DFT results

Formula, Symmetry, Method, Energy of formation [eV per atom]
Au₂Ir₂Te₅, "C2/m, No. 12", r2SCAN+rVV10, -0.2
Cu₃BO₃, "R32, No. 155", r2SCAN+rVV10, -1.1
Co₂GeO₅, "C2/m, No. 12", r2SCAN+U, -1.2
Pt3AgO, P4/nmm, DFT-r2SCAN, 0.1
Al₂GeS, "I4̄2d, No. 122", DFT-r2SCAN, -0.5
Ba₄Be₄Si₁₉, "I4̄3m, No. 217", DFT-r2SCAN, -0.2
PtSnO, "P2₁, No. 4", r2SCAN+rVV10, -1.1
Ca₃SeF₄, "R3̄m, No. 166", DFT-r2SCAN, -3.7
Mg₆Mo₂O₉, "C2/m, No. 12", r2SCAN+U, -2.7
Mn₂CuHg, "Fm3̄m, No. 225", DFT-r2SCAN, 0.1
SrHf₂CoP₄, "P2₁/m, No. 11", DFT-r2SCAN, -1.1
Ru₂O₃(SO₄), "P1̄, No. 2", r2SCAN+rVV10, -1.2